With r2SCAN shifted to the HSE06 gap, we obtain for K₂O₁₂PuW₃ (space group #166) a direct absorption onset at α = 1 μm⁻¹ of 2.79 eV, a computed absorption onset energy minus bandgap of 0.09 eV, a direct absorption onset at α = 10 μm⁻¹ of 2.84 eV, an absorption coefficient at 589 nm from direct transitions of 0.00 per μm and an ideal solar conversion efficiency of a 0.5 micron thick PV cell without phonon-assisted absorption of 6.0 %. With r2SCAN+rVV10 shifted to the HSE06 gap, we obtain for C₁₀H₁₀Ag₃N₃O₁₂S₂ (space group #7) a direct absorption onset at α = 1 μm⁻¹ of 4.08 eV, a computed absorption onset energy minus bandgap of 0.14 eV, a direct absorption onset at α = 10 μm⁻¹ of 4.70 eV, an absorption coefficient at 589 nm from direct transitions of 0.00 per μm and an ideal solar conversion efficiency of a 0.5 micron thick PV cell without phonon-assisted absorption of 0.0 %. With r2SCAN+U+rVV10 shifted to the HSE06 gap, we obtain for AlCrCl6 (space group C2) a direct absorption onset at α = 1 μm⁻¹ of 4.11 eV, a computed absorption onset energy minus bandgap of 0.13 eV, a direct absorption onset at α = 10 μm⁻¹ of 4.25 eV, an absorption coefficient at 589 nm from direct transitions of 0.00 per μm and an ideal solar conversion efficiency of a 0.5 micron thick PV cell without phonon-assisted absorption of 0.0 %. With r2SCAN shifted to the HSE06 gap, we obtain for Ba₂CeLi₂O₅ (space group #12) a direct absorption onset at α = 1 μm⁻¹ of 4.22 eV, a computed absorption onset energy minus bandgap of 0.21 eV, a direct absorption onset at α = 10 μm⁻¹ of 4.83 eV, an absorption coefficient at 589 nm from direct transitions of 0.00 per μm and an ideal solar conversion efficiency of a 0.5 micron thick PV cell without phonon-assisted absorption of 0.0 %. Calculations on AcBe₂CsF₈ (space group #148) with r2SCAN shifted to the HSE06 gap yield a direct absorption onset at α = 1 μm⁻¹ of 9.12 eV, a computed absorption onset energy minus bandgap of 0.51 eV, a direct absorption onset at α = 10 μm⁻¹ of 10.10 eV, an absorption coefficient at 589 nm from direct transitions of 0.00 per μm and an ideal solar conversion efficiency of a 0.5 micron thick PV cell without phonon-assisted absorption of 0.0 %. Calculations on Br₂I₂K₂Mn (space group #12) with r2SCAN+U+rVV10 shifted to the HSE06 gap yield a direct absorption onset at α = 1 μm⁻¹ of 4.56 eV, a computed absorption onset energy minus bandgap of 0.39 eV, a direct absorption onset at α = 10 μm⁻¹ of 4.86 eV, an absorption coefficient at 589 nm from direct transitions of 0.00 per μm and an ideal solar conversion efficiency of a 0.5 micron thick PV cell without phonon-assisted absorption of 0.0 %. Calculations on AgBr₃LiRb (space group #11) with r2SCAN+rVV10 shifted to the HSE06 gap yield a direct absorption onset at α = 1 μm⁻¹ of 4.14 eV, a computed absorption onset energy minus bandgap of 0.25 eV, a direct absorption onset at α = 10 μm⁻¹ of 5.27 eV, an absorption coefficient at 589 nm from direct transitions of 0.00 per μm and an ideal solar conversion efficiency of a 0.5 micron thick PV cell without phonon-assisted absorption of 0.0 %. Calculations on TlTiWO5F (space group Ima2) with r2SCAN shifted to the HSE06 gap yield a direct absorption onset at α = 1 μm⁻¹ of 4.40 eV, a computed absorption onset energy minus bandgap of 0.07 eV, a direct absorption onset at α = 10 μm⁻¹ of 4.53 eV, an absorption coefficient at 589 nm from direct transitions of 0.00 per μm and an ideal solar conversion efficiency of a 0.5 micron thick PV cell without phonon-assisted absorption of 0.0 %. With r2SCAN shifted to the HSE06 gap, we obtain for K3NS2O6·H2O (space group P-1) a direct absorption onset at α = 1 μm⁻¹ of 8.19 eV, a computed absorption onset energy minus bandgap of 1.64 eV, a direct absorption onset at α = 10 μm⁻¹ of 8.78 eV, an absorption coefficient at 589 nm from direct transitions of 0.00 per μm and an ideal solar conversion efficiency of a 0.5 micron thick PV cell without phonon-assisted absorption of 0.0 %. With r2SCAN+rVV10 shifted to the HSE06 gap, we obtain for ClF₆O₂Sb (space group #13) a direct absorption onset at α = 1 μm⁻¹ of 4.15 eV, a computed absorption onset energy minus bandgap of 0.01 eV, a direct absorption onset at α = 10 μm⁻¹ of 4.36 eV, an absorption coefficient at 589 nm from direct transitions of 0.00 per μm and an ideal solar conversion efficiency of a 0.5 micron thick PV cell without phonon-assisted absorption of 0.0 %. Calculations on NiPS₃ (space group #148) with r2SCAN+rVV10 shifted to the HSE06 gap yield a direct absorption onset at α = 1 μm⁻¹ of 3.06 eV, a computed absorption onset energy minus bandgap of 0.13 eV, a direct absorption onset at α = 10 μm⁻¹ of 3.11 eV, an absorption coefficient at 589 nm from direct transitions of 0.00 per μm and an ideal solar conversion efficiency of a 0.5 micron thick PV cell without phonon-assisted absorption of 3.7 %. Calculations on α-Co₂O₇P₂ with r2SCAN+U shifted to the HSE06 gap yield a direct absorption onset at α = 1 μm⁻¹ of 4.74 eV, a computed absorption onset energy minus bandgap of 0.07 eV, a direct absorption onset at α = 10 μm⁻¹ of 6.55 eV, an absorption coefficient at 589 nm from direct transitions of 0.00 per μm and an ideal solar conversion efficiency of a 0.5 micron thick PV cell without phonon-assisted absorption of 0.0 %. With r2SCAN+rVV10 shifted to the HSE06 gap, we obtain for C₁₂H₉FN₂O (space group #9) a direct absorption onset at α = 1 μm⁻¹ of 3.96 eV, a computed absorption onset energy minus bandgap of 0.01 eV, a direct absorption onset at α = 10 μm⁻¹ of 3.97 eV, an absorption coefficient at 589 nm from direct transitions of 0.00 per μm and an ideal solar conversion efficiency of a 0.5 micron thick PV cell without phonon-assisted absorption of 0.0 %. With r2SCAN shifted to the HSE06 gap, we obtain for AuFrH₃ (space group #139) a direct absorption onset at α = 1 μm⁻¹ of 4.00 eV, a computed absorption onset energy minus bandgap of 0.23 eV, a direct absorption onset at α = 10 μm⁻¹ of 4.02 eV, an absorption coefficient at 589 nm from direct transitions of 0.00 per μm and an ideal solar conversion efficiency of a 0.5 micron thick PV cell without phonon-assisted absorption of 0.0 %. With r2SCAN+rVV10 shifted to the HSE06 gap, we obtain for C₂H₈AsNO₆ (space group #14) a direct absorption onset at α = 1 μm⁻¹ of 6.64 eV, a computed absorption onset energy minus bandgap of 0.33 eV, a direct absorption onset at α = 10 μm⁻¹ of 7.38 eV, an absorption coefficient at 589 nm from direct transitions of 0.00 per μm and an ideal solar conversion efficiency of a 0.5 micron thick PV cell without phonon-assisted absorption of 0.0 %. Calculations on C₃₂H₂₆CoF₆N₂O₆ (space group #2) with r2SCAN+rVV10 shifted to the HSE06 gap yield a direct absorption onset at α = 1 μm⁻¹ of 3.67 eV, a computed absorption onset energy minus bandgap of 0.38 eV, a direct absorption onset at α = 10 μm⁻¹ of 3.71 eV, an absorption coefficient at 589 nm from direct transitions of 0.00 per μm and an ideal solar conversion efficiency of a 0.5 micron thick PV cell without phonon-assisted absorption of 0.9 %. Calculations on F₂OZn₂ (space group #72) with r2SCAN shifted to the HSE06 gap yield a direct absorption onset at α = 1 μm⁻¹ of 3.51 eV, a computed absorption onset energy minus bandgap of 0.05 eV, a direct absorption onset at α = 10 μm⁻¹ of 5.30 eV, an absorption coefficient at 589 nm from direct transitions of 0.00 per μm and an ideal solar conversion efficiency of a 0.5 micron thick PV cell without phonon-assisted absorption of 1.1 %. Calculations on AgNb13O33 (space group C2) with r2SCAN shifted to the HSE06 gap yield a direct absorption onset at α = 1 μm⁻¹ of 3.36 eV, a computed absorption onset energy minus bandgap of 0.24 eV, a direct absorption onset at α = 10 μm⁻¹ of 4.58 eV, an absorption coefficient at 589 nm from direct transitions of 0.00 per μm and an ideal solar conversion efficiency of a 0.5 micron thick PV cell without phonon-assisted absorption of 1.2 %. With r2SCAN shifted to the HSE06 gap, we obtain for CuFr₄O₇Si₂ (space group #2) a direct absorption onset at α = 1 μm⁻¹ of 3.76 eV, a computed absorption onset energy minus bandgap of 0.05 eV, a direct absorption onset at α = 10 μm⁻¹ of 5.03 eV, an absorption coefficient at 589 nm from direct transitions of 0.00 per μm and an ideal solar conversion efficiency of a 0.5 micron thick PV cell without phonon-assisted absorption of 0.1 %. Calculations on CdCl₅K₂Tl (space group #71) with r2SCAN+rVV10 shifted to the HSE06 gap yield a direct absorption onset at α = 1 μm⁻¹ of 5.20 eV, a computed absorption onset energy minus bandgap of 0.02 eV, a direct absorption onset at α = 10 μm⁻¹ of 6.01 eV, an absorption coefficient at 589 nm from direct transitions of 0.00 per μm and an ideal solar conversion efficiency of a 0.5 micron thick PV cell without phonon-assisted absorption of 0.0 %. With r2SCAN+U+rVV10 shifted to the HSE06 gap, we obtain for Br₅MnPbRb (space group #15) a direct absorption onset at α = 1 μm⁻¹ of 4.13 eV, a computed absorption onset energy minus bandgap of 0.13 eV, a direct absorption onset at α = 10 μm⁻¹ of 4.43 eV, an absorption coefficient at 589 nm from direct transitions of 0.00 per μm and an ideal solar conversion efficiency of a 0.5 micron thick PV cell without phonon-assisted absorption of 0.0 %. Calculations on Na3TlAt4 (space group Cmmm) with r2SCAN+rVV10 shifted to the HSE06 gap yield a direct absorption onset at α = 1 μm⁻¹ of 3.35 eV, a computed absorption onset energy minus bandgap of 0.20 eV, a direct absorption onset at α = 10 μm⁻¹ of 3.91 eV, an absorption coefficient at 589 nm from direct transitions of 0.00 per μm and an ideal solar conversion efficiency of a 0.5 micron thick PV cell without phonon-assisted absorption of 1.8 %. Calculations on K₃LiO₆Se₂ (space group #164) with r2SCAN shifted to the HSE06 gap yield a direct absorption onset at α = 1 μm⁻¹ of 5.67 eV, a computed absorption onset energy minus bandgap of 0.17 eV, a direct absorption onset at α = 10 μm⁻¹ of 5.77 eV, an absorption coefficient at 589 nm from direct transitions of 0.00 per μm and an ideal solar conversion efficiency of a 0.5 micron thick PV cell without phonon-assisted absorption of 0.0 %. Calculations on O₁₂Sc₄Ti₃ (space group #1) with r2SCAN shifted to the HSE06 gap yield a direct absorption onset at α = 1 μm⁻¹ of 4.71 eV, a computed absorption onset energy minus bandgap of 0.15 eV, a direct absorption onset at α = 10 μm⁻¹ of 4.85 eV, an absorption coefficient at 589 nm from direct transitions of 0.00 per μm and an ideal solar conversion efficiency of a 0.5 micron thick PV cell without phonon-assisted absorption of 0.0 %. Calculations on Br₆CaNp (space group #12) with r2SCAN+rVV10 shifted to the HSE06 gap yield a direct absorption onset at α = 1 μm⁻¹ of 3.42 eV, a computed absorption onset energy minus bandgap of 0.48 eV, a direct absorption onset at α = 10 μm⁻¹ of 3.53 eV, an absorption coefficient at 589 nm from direct transitions of 0.00 per μm and an ideal solar conversion efficiency of a 0.5 micron thick PV cell without phonon-assisted absorption of 2.6 %. With r2SCAN+U shifted to the HSE06 gap, we obtain for Ni₂O₇PV (space group #8) a direct absorption onset at α = 1 μm⁻¹ of 3.80 eV, a computed absorption onset energy minus bandgap of 0.14 eV, a direct absorption onset at α = 10 μm⁻¹ of 3.88 eV, an absorption coefficient at 589 nm from direct transitions of 0.00 per μm and an ideal solar conversion efficiency of a 0.5 micron thick PV cell without phonon-assisted absorption of 0.2 %. Calculations on Li2Sc(HPO4)(PO4) (space group P21) with r2SCAN shifted to the HSE06 gap yield a direct absorption onset at α = 1 μm⁻¹ of 7.05 eV, a computed absorption onset energy minus bandgap of 0.09 eV, a direct absorption onset at α = 10 μm⁻¹ of 7.21 eV, an absorption coefficient at 589 nm from direct transitions of 0.00 per μm and an ideal solar conversion efficiency of a 0.5 micron thick PV cell without phonon-assisted absorption of 0.0 %. Calculations on BaF₆Zr (space group #14) with r2SCAN shifted to the HSE06 gap yield a direct absorption onset at α = 1 μm⁻¹ of 8.93 eV, a computed absorption onset energy minus bandgap of 0.14 eV, a direct absorption onset at α = 10 μm⁻¹ of 9.11 eV, an absorption coefficient at 589 nm from direct transitions of 0.00 per μm and an ideal solar conversion efficiency of a 0.5 micron thick PV cell without phonon-assisted absorption of 0.0 %. With r2SCAN shifted to the HSE06 gap, we obtain for PbTc(PO4)2 (space group C2/m) a direct absorption onset at α = 1 μm⁻¹ of 3.56 eV, a computed absorption onset energy minus bandgap of 0.28 eV, a direct absorption onset at α = 10 μm⁻¹ of 3.90 eV, an absorption coefficient at 589 nm from direct transitions of 0.00 per μm and an ideal solar conversion efficiency of a 0.5 micron thick PV cell without phonon-assisted absorption of 1.1 %. With r2SCAN+rVV10 shifted to the HSE06 gap, we obtain for InSBr (space group P21/c) a direct absorption onset at α = 1 μm⁻¹ of 3.41 eV, a computed absorption onset energy minus bandgap of 0.19 eV, a direct absorption onset at α = 10 μm⁻¹ of 4.07 eV, an absorption coefficient at 589 nm from direct transitions of 0.00 per μm and an ideal solar conversion efficiency of a 0.5 micron thick PV cell without phonon-assisted absorption of 1.8 %. With r2SCAN shifted to the HSE06 gap, we obtain for Hf2ON2 (space group Cc) a direct absorption onset at α = 1 μm⁻¹ of 3.59 eV, a computed absorption onset energy minus bandgap of 0.02 eV, a direct absorption onset at α = 10 μm⁻¹ of 3.84 eV, an absorption coefficient at 589 nm from direct transitions of 0.00 per μm and an ideal solar conversion efficiency of a 0.5 micron thick PV cell without phonon-assisted absorption of 0.9 %. Calculations on B₃H₁₂KSr (space group #33) with r2SCAN shifted to the HSE06 gap yield a direct absorption onset at α = 1 μm⁻¹ of 7.49 eV, a computed absorption onset energy minus bandgap of 0.06 eV, a direct absorption onset at α = 10 μm⁻¹ of 7.68 eV, an absorption coefficient at 589 nm from direct transitions of 0.00 per μm and an ideal solar conversion efficiency of a 0.5 micron thick PV cell without phonon-assisted absorption of 0.0 %.